Calculated properties

Crystal, Space group, System, Theory, Remark, "Defect formation energy of dissolved Ag, chemical potentials fixed by bulk Ag and bulk Ti [eV]"
TiAl₃ (titanium trialuminide), No. 139, Ag_Ti, r²SCAN, not checked against measurements, 2.27